Calculations on NaAcTe$_{2}$ (space group R$\bar{3}$m, #166) with HSE yield a computed min. direct gap of 2.92 eV.
With r²SCAN+rVV10, we obtain for K2CuNbSe4 (space group Fddd) a cell volume per atom of 28.4 A^3/atom.
With HSE, we obtain for InTiSeBr5 (space group P2/m) a computed bandgap energy of 2.26 eV.
With r²SCAN+rVV10, we obtain for trisodium orthoborate (space group P2$_{1}$/c, #14) an enthalpy of formation of -2.15 eV per atom.
With r²SCAN+rVV10, we obtain for ThPd$_{2}$Al$_{3}$ (space group P6/mmm, #191) a cell volume per atom of 18.0 A^3/atom.
With DD-r²SCANH with spin-orbit coupling, we obtain for PbOF (space group P2/c, #13) a computed bandgap energy of 2.81 eV.
Calculations on strontium pentafluoroaluminate (space group C2/c, #15) with r²SCAN yield an enthalpy of formation of -4.01 eV per atom.
With r²SCAN+rVV10, we obtain for NaAlSi (space group P4/nmm) a computed bandgap energy of 0.00 eV. As measured, it has a band gap of 0 eV (a metal, no gap).
Calculations on TaVO$_{5}$ (space group P4/n, #85) with r²SCAN yield an enthalpy of formation of -2.81 eV per atom.
Calculations on MoTe$_{2}$ doped to 10^19.5 cm⁻³ with niobium and grown at 800 °C with the anion chemical potential a fraction 0.8 of the way from the anion-poor to the anion-rich limit with our DFT code (r²SCAN) yield a log₁₀ of the hole density in cm⁻³ of 19.28, an acceptor level above the valence band maximum of 0.0649 eV and a supersaturation (μ − μ$_{sat}$) of -0.513 eV.
With HSE (33% exchange) with PBEsol spin-orbit shift, we obtain for ZnTe doped to 10^18.15 cm⁻³ with phosphorus and grown at 750 °C with the anion chemical potential a fraction 0.42 of the way from the anion-poor to the anion-rich limit an acceptor level above the valence band maximum of 0.0447 eV.
Calculations on AlN doped to 10^16.5 cm⁻³ with magnesium and grown at 1400 °C with the anion chemical potential a fraction 1 of the way from the anion-poor to the anion-rich limit with VASP (PBEsol with hybrid band edges) yield an acceptor level above the valence band maximum of 1.22 eV.
With r²SCAN, we obtain for Ba$_{5}$Ta$_{2}$O$_{10}$ (space group C2/m, #12) a density of 6.39 g/cm3 and a cohesive energy of 6.27 eV per atom.
Calculations on Cd$_{2}$SbO$_{2}$(PO$_{4}$) (space group Cmc2$_{1}$, #36) with HSE yield a magnetization M of 0.00 μB/atom.
Calculations on 3R-Lu$_{2}$CCl$_{2}$ with r²SCAN+rVV10 yield a barrier height for layer gliding of 1.12 meV Å⁻².
With VASP (PBEsol with hybrid band edges), we obtain for GaAs, doped with 10^18.45 cm⁻³ Zn, grown at 900 °C with anion share 0.4 (remark: in holes, at the solubility limit) a log₁₀(doping limit/cm⁻³) of 19.92.